formula & space group & system & method & remark & result \\
\hline
a-SiO$_2$ (4.1 OH/nm²) & - & etch step (*O)3SiF + CF2(g) → (*O)2SiF-CF2-*O (CF2 inserting into the Si-O back bond), at a site with one Si that starts bonded to F at 1.58, O at 1.60, O at 1.61 and O at 1.63 Å, whose 1.60 Å bond breaks, 1.45 nm² cell & HSE06-D3(BJ)//r²SCAN+rVV10 with a CCSD(T) cluster correction & r2SCAN+rVV10 missed its lab check on barriers; one patch of a glass that a learned potential made; one site of one small amorphous model; the reference surface relaxed to a lower form; the surface is metastable, as it has a lower form & activation energy from the adsorbed state 0.90 eV; saddle-point energy relative to the separated-reactant asymptote 0.78 eV; energy barrier for the reverse reaction 0.89 eV; E$_a$,overall (largest value of later-state energy minus earlier-state energy) 0.90 eV \\
bare GaN(10-10) & - & ordered monolayer of the thiol C11H22S (R-SH → RS* + H*, R = undec-10-enyl, H* on a surface anion) & optB88-vdW on rev-vdW-DF2 geometries & this kind of calculation missed its lab check & surface coverage that minimizes the energy per molecule (out of 2.43, 3.04 and 4.06) 3.04 molecules/nm² \\
Ir(C2H4)2(acac) adsorbed on Ir(211) precovered with 7.7 O per nm² & - & 1.82 nm² cell, acac: acetylacetonate & r²SCAN+rVV10//rev-vdW-DF2 & the same calculation in rev-vdW-DF2 missed its lab check on clean surfaces; it may split as it lands & E$_{ads}$ − E$_{ads}$(clean surface), positive if weaker 1.19 eV \\
Cr at the Σ13 (31-40)[0001] symmetric tilt grain boundary in hcp Ru & - & one solute atom per 0.83 nm² & RPBE & the same calculation in r2SCAN missed its lab check & solute segregation energy to the lowest-energy site from a substitutional site in bulk Ru (negative if bound) -0.39 eV \\
tungstenite (WS$_2$) & No. 194 & C-for-S substitution, net spin 0 μB at charge 0 and 1 μB at charge -1 & HSE06 + one-dimensional multiphonon theory & from an extrapolated curve; other routes probably dominate; such values missed their lab check badly, and real capture can be far faster & C$_p$ (300 K, direct multiphonon capture, defect charge q = -1 before capture) 1.2e-10 cm³/s; apparent activation energy E$_σ$ for hole capture at charge -1, from the cross-section near 300 K 0.09 eV \\
amorphous indium zinc oxide with an atomic In:Zn ratio of 1:3 & - & Zn atom (bonded to 4 O at 1.94 to 2.07 Å) (the higher in coupling of 2 such), defect-free, quenched sample 5 & DFT (r2SCAN) & such values missed their lab check; a learned potential made the glass & ⁶⁷Zn NQCC (C_Q) 28.9 MHz; η$_Q$ 0.72 \\
beta-Ga2O3 & C2/m & Li on Ga's site next to interstitial Li, charge 0, spin 1/2, on the Ga site with 4 O at a mean 1.84 Å, about C1 symmetry, nucleus: Li with 3 O at 1.79 to 1.95 Å, 1 Li at 2.24 Å and 1 Ga at 2.49 Å, part of the defect, 3.14 Å from the atom with the most spin & r²SCAN on HSE06 geometries & a lower, rearranged state exists & a$_{iso}$(⁷Li) -0.04 MHz; dipolar HFCC A$_{dip}$ of ⁷Li (A∥ = A$_{iso}$ + 2A_dip) 0.69 MHz; atomic spin population (Voronoi partitioning) 0.000 electrons \\
hydroxylated MgO(111) with 13.1 μ-OH per nm² & - & reaction O-Mg(C5H5)* + O3 → O-Mg(C5H5O3)* (oxidant's insertion; following O-H* + MgCp2 → O-Mg(C5H5)* + CpH; the grafted Mg is bonded to one O and two OH of the surface), 0.91 nm² cell & RPBE//r²SCAN+rVV10 & not checked against measurements & E(product) − E(separated reactants) -0.40 eV \\